Calculated properties

Q: What does r2SCAN meta-GGA give for monoclinic V₅C₂ (space group C2/c)?
A: The average volume per atom is 11 Å^3/atom.

Task: estimate the DFT (PBEsol) result for a (202̄1) slab of hexagonal Hf₄Be₄AlGe₃ (space group P6̄m2).
Answer: surface formation energy 2.0 J/m^2

Task: estimate the r2SCAN meta-GGA result for orthorhombic YTc₂ (space group Pnnm) (spin polarization neglected).
Answer: formation enthalpy -0.1 eV per atom

Task: estimate the r2SCAN meta-GGA result for Fe4Ru4AlSi7 (space group P-43m).
Answer: bulk modulus 263 GPa

Q: What does r2SCAN+U give for triclinic Ag₂NiTeO₅ (space group P1̄) (remark: the magnetic order is undecided)?
A: The largest site-resolved magnetic moment is 1.63 Bohr magnetons, the μ0M is 0.00 T and the lowest energy among non-FM spin configurations, referenced to FM is -0.6 meV per magnetic atom.

Task: estimate the r2SCAN+U result for tetragonal Cu₂CdO₄ (space group I4₁/amd).
Answer: density ρ 5.90 g/cm³ and E_compound − E_competing phases 71 meV atom⁻¹

Task: estimate the r2SCAN meta-GGA result for the (110) surface of Tl2GaAlTe4 (space group I-42m).
Answer: ionisation energy 4.7 eV

Q: What does HSE06 hybrid DFT give for CdAl2SnSb4 (space group I-4)?
A: The calculated VBM–CBM gap is 0.7 eV.

Task: estimate the r2SCAN meta-GGA result for monoclinic CoNi₄Be₈ (space group P2/m).
Answer: modulus of rigidity 107 GPa and elastic modulus (E) 268 GPa

Q: What does perturbation theory (r2SCAN) give for TlInS2 (space group R-3m) (temperature: 600, bands: hse06, carriers: electrons, doping: 19)?
A: The electronic contribution to the dielectric constant as entered in AMSET is 8.8.

Q: What does r2SCAN+U give for tetragonal PtTi₃O₈ (space group P4̄2₁m)?
A: The total magnetic moment per atom is 0.0 Bohr magnetons per atom.

Experimentally, LuVO4 (I41/amd) has a thermal conductivity of 9.77 W/(m K) (zircon type, along c).
Task: estimate the Boltzmann equation in PET-MAD, on a structure that the potential relaxed and DFT didn't result for tetragonal LuVO₄ (space group I4₁/amd) (temperature: 300, grain: 50).
Answer: average κL at 300 K (MLIP, BTE) 6.63 W/(m K), lattice thermal conductivity along the most conductive direction at 300 K from the Boltzmann transport equation with a machine-learned potential 8.35 W/(m K), smallest principal value of the MLIP-based BTE lattice thermal conductivity tensor at 300 K 5.77 W/(m K), highest-to-lowest directional ratio of lattice thermal conductivity κl at 300 K obtained by solving the BTE with a machine learning potential (MLP) 1.45, mean lattice contribution to the thermal conductivity at 300 K with all elements monoisotopic (Boltzmann equation, machine-learnt potential) 6.63 W/(m K) and phonon ⟨Γ/ω⟩ at 300 K (MLIP, BTE) 2.21 %

Q: What does r2SCAN meta-GGA give for orthorhombic Ca₂PdO₄ (space group Pbam)?
A: The modulus of rigidity is 65 GPa and the elastic modulus (E) is 166 GPa.

Q: What does HSE06 with spin-orbit coupling where it matters, over all directions give for monoclinic ZnBe₂Te₃ (space group Cc)?
A: The conduction-band effective mass is 0.41 m_0.

Task: estimate the r2SCAN meta-GGA result for monoclinic ordered W₀.₂₅Mo₀.₇₅Re (space group Pm).
Answer: calculated VBM–CBM gap 0.0 eV

Q: What does HSE06 hybrid DFT give for AlSiP3 (space group Pnma)?
A: The calculated VBM–CBM gap is 0.6 eV.